Calculated properties

According to DFT-PBEsol, PtCoSi2 (space group Pmc21) (+1.2% uniaxial strain along [100]) has a density of states within about 0.2 eV of the Fermi level of 0.215 states/eV per atom.

At the DFT-PBE level, cubic Pb<sub>2</sub>ZrNbO<sub>6</sub> (space group Fm-3m) (+0.75% shear strain between [110] and [001]) shows a density of states within about 0.2 eV of the Fermi level of 0.385 states/eV per atom, an energy relative to the unstrained cell of -0.077 meV/atom and a shear stress of -0.002 GPa.